DFT results

[r2SCAN meta-GGA] La₄Zn₇Ge₆ (C2/m, No. 12): Bader volume averaged over La sites = 22.6 Å3, Bader volume averaged over Zn sites = 16.9 Å3, Bader volume averaged over Ge sites = 24.6 Å3
[r2SCAN meta-GGA] Sm₂PdGa₁₂ (P4/nbm, No. 125): occupation n_4p per Ga atom = 2.1, occupied Ga 4p band centre relative to E_F = -3.80 eV
[r2SCAN meta-GGA] Zr₄RhN₂ (Cmcm, No. 63): absorptive part of the interband relative permittivity at 3 eV = 12, absorptive part of the interband relative permittivity at 5 eV = 10
[r2SCAN meta-GGA] Ta4Al5 (I4/mmm): principal EFG component V_zz at the Ta site = -5.42 ×10²¹ V/m², Ta-site field-gradient asymmetry parameter = 0.84, modulus of the tantalum nuclear quadrupole coupling e²Qq/h = 415 MHz, maximum tantalum nuclear quadrupole resonance (NQR) frequency = 82.3 MHz
[r2SCAN+rVV10] RbTlHgCl₆ (P312, No. 149): effective hole mass parallel to the ab plane = 8.0 m_e, hole effective mass along [001] = 24 m_e
[r2SCAN meta-GGA] Mg₂VNi₃Sb₃ (Cc, No. 9): electron band mass = 2.50 m_e
[r2SCAN meta-GGA] Ra₂Ag₅AmS₆ (C2/m, No. 12): occupied S 3p band centre relative to E_F = -2.78 eV
[r2SCAN+rVV10] HfS₂Br₂ (P-1, No. 2): electron band mass = 3.60 m_e
[r2SCAN meta-GGA] Bi₂MgHfO₆ (P2₁/c, No. 14): occupation n_2p per O atom = 5.1, occupied O 2p band center relative to the valence band maximum = -2.57 eV
[r2SCAN meta-GGA] Nb₂VRh (Ama2, No. 40): bulk resistivity times mean free path along the axis where the product is largest = 15.4 ×10⁻¹⁶ Ω m²
[r2SCAN meta-GGA] MnFe₄Ni₁₅ (P4/mmm, No. 123): magnetic moment = 1.34 μ_B/atom
[r2SCAN meta-GGA] TiIn (Pmma, No. 51): free-carrier plasma frequency = 2.33 eV, root mean square (RMS) electron velocity on the Fermi surface = 2.93 ×10⁵ m/s, resistivity–mean free path product (ρλ) = 27.8 ×10⁻¹⁶ Ω m², ħω_p,min = 1.80 eV, ħω_p (max) = 3.00 eV, resistivity × MFP along the best axis = 17.0 ×10⁻¹⁶ Ω m²
[r2SCAN meta-GGA] Y₂MnNi₃P₄ (P-4m2, No. 115): Y 4d PDOS at E_F (states/eV/Y atom) = 0.19, Mn 3d PDOS at E_F (states/eV/Mn atom) = 0.55, Ni 3d PDOS at E_F (states/eV/Ni atom) = 0.40, P 3p PDOS at E_F (states/eV/P atom) = 0.19
[r2SCAN meta-GGA] Ba₃IrN₃ (P6₃/m, No. 176): stiffness matrix element C11 = 98.6 GPa, stiffness matrix element C12 = 31.5 GPa, stiffness matrix element C13 = 36.0 GPa, stiffness matrix element C33 = 108 GPa, stiffness matrix element C44 = 25.9 GPa
[r2SCAN meta-GGA] V₂NiGe (P2₁/m, No. 11): Ni–Ge nearest-neighbor distance = 2.49 Å, V–Ni nearest-neighbor distance = 2.52 Å, V–Ge nearest-neighbor distance = 2.53 Å
[r2SCAN+rVV10] Fr2KH3 (Immm): electron effective mass along the a axis = 0.39 m_e, electron effective mass along [010] = 0.47 m_e, electron mass parallel to the c-axis = 0.56 m_e